Simulation summary

| Formula | Space group | System | Functional | Remark | Result |
|---|---|---|---|---|---|
| vacancy-ordered double perovskite K2OsBr6 | - | S atom occupying a Br lattice site, doped with 16.7% sulfur | GGA-PBEsol | doubtful: a missing or small moment may come from starting with too little spin, or none | spin polarization near the Fermi level 30.67 %; total spin moment ms of the cell 1.023 Bohr magnetons; largest single-site spin moment (m_max) 0.467 Bohr magnetons |
| V2Ru3Ge2 | R3m | (11-20) surface, 4.1 Å film | r²SCAN | - | surface energy γ 2.1 J/m^2 |
| BaAg2AlSe4 | I222 | - | PET-MAD-S 1.6 (machine-learned potential) | doubtful | lowest optical phonon frequency at Γ (imaginary shown as negative) 24.39 cm⁻¹ |
| Cd2HgTe3 | Pmn21 | - | GGA-PBEsol | - | formation energy -0.3 eV atom⁻¹ |
| Sc5Zn4Al | P4/mmm | (101) surface, 13.0 Å film | HSE | - | WF 3.6 eV |
| NbTe4 | C2/c | In atom occupying a Nb lattice site, site fraction 1/6 | HSE | - | calculated electronic gap between occupied and empty levels 0.000 eV |
| Ag5Cu4 | I4mm | neutral Ag vacancy (site 4 of 5), 36-atom supercell, Ag-rich conditions | r²SCAN | - | defect formation energy 0.9 eV |
| Cu2Bi5O12 | C2/m | neutral O vacancy (next to 1 Bi and 2 Cu), pure-element reservoirs, 38-atom supercell | r²SCAN | - | defect formation energy 0.1 eV |
| RhPtNiAl3 | P4mm | (110)-oriented surface, d_slab = 6.2 Å | r²SCAN | - | WF 4.9 eV |
| MgLa2Al | P4/mmm | - | vdW-DF-cx | - | density of states within about 0.2 eV of the Fermi energy 0.969 states/eV per atom; mean Fermi speed 2.513 10⁵ m/s |
| HgZn2S2Se | R3m | (11-20)-oriented surface, d_slab = 7.9 Å | vdW-DF3-opt1 | - | EA 4.5 eV |
| ScNi2AsO6 | R3 | Cd atom occupying a Sc lattice site, site fraction 1/4 | revTPSS | doubtful: it includes the strain energy of another functional's geometry | substitutional energy 6.8 eV |